Simulation summary

Bi₅Ir₅Ta₄ [I4̄] was studied in MACE-MPA-0+D3(BJ) (machine-learned potential), where its shear modulus (VRH average) equals 14.70 GPa, its E_Hill equals 42.26 GPa, its stiffness matrix element C11 equals 127.0 GPa, its stiffness matrix element C12 equals 106.4 GPa, its stiffness matrix element C13 equals 105.0 GPa and its stiffness matrix element C33 equals 133.3 GPa.
La3Pd4Ag4 [Immm] (on the lattice of La3Pd4Zn4) was studied in SevenNet-0 (machine-learned potential), where its shear modulus (VRH average) equals 14.04 GPa, its E_Hill equals 40.42 GPa, its VRH Poisson's ratio equals 0.440, its longitudinal wave speed cL in a polycrystal equals 3.761 km s⁻¹, its isotropic aggregate VS equals 1.233 km s⁻¹ and its Debye temperature from elastic constants equals 151.9 K.
Os₂Lu₂O₇ pyrochlore was studied in MACE-MPA-0 (machine-learned potential), where its shear modulus (VRH average) equals 81.47 GPa, its E_Hill equals 212.4 GPa, its stiffness matrix element C11 equals 314.1 GPa, its stiffness matrix element C12 equals 113.3 GPa, its stiffness matrix element C44 equals 70.83 GPa and its VRH Poisson's ratio equals 0.304.
Within PBEsol, InAlPBi [P3m1] is found to have a shear modulus (VRH average) of 23.99 GPa, an E_Hill of 62.43 GPa, a stiffness matrix element C11 of 87.29 GPa, a stiffness matrix element C12 of 39.89 GPa, a stiffness matrix element C13 of 26.97 GPa and a stiffness matrix element C33 of 109.0 GPa.